Simulation summary

Calculations on O-site S in bixbyite In2O3 [Ia-3, #206] (charge +1, spin 1/2, about C1 symmetry, nucleus: In with 5 O at 2.08 to 2.34 Å and 1 S at 2.36 Å, 2.36 Å from the atom with the most spin) with HSE06 (remark: this charge is never the stable one; the isotropic part lacks core polarization) yield an A_iso(¹¹⁵In) of -38.5 MHz and an axial hyperfine parameter b for indium-115 (with A∥ = a + 2b) of 4.27 MHz. With r2SCAN on HSE06 geometries, we obtain for Si on Ga's site next to a vacancy of In in InGaZnO4 [P2/m] (Ga and Zn ordered in rows, charge -1, spin 1/2, on the In site with 6 O at a mean 2.19 Å, about C1 symmetry, nucleus: In with 6 O at 2.09 to 2.25 Å, 2.24 Å from the atom with the most spin) (remark: the isotropic part lacks core polarization) an A_iso(¹¹⁵In) of -74.7 MHz and an axial hyperfine parameter b for indium-115 (with A∥ = a + 2b) of -2.37 MHz.